DFT results

| crystal | symmetry | theory | result |
|---|---|---|---|
| Cu<sub>2</sub>GaMnSe<sub>4</sub> | No. 121 | MS-PBEl | N(E) within ~0.2 eV of E<sub>F</sub> 0.333 states/eV per atom; spin polarization ratio near the Fermi energy 95.82 %; maximum spin magnetic moment on a single atom 4.103 μ_B |
| CFeGaMo | No. 164 | r²SCAN | N(E) within ~0.2 eV of E<sub>F</sub> 0.556 states/eV per atom; spin polarization ratio near the Fermi energy -50.91 %; isotropic shear modulus μ (Hill approximation) 78.44 GPa; E<sub>Hill</sub> 207.2 GPa; elastic stiffness constant C<sub>11</sub> 265.5 GPa; elastic stiffness constant C<sub>12</sub> 123.2 GPa |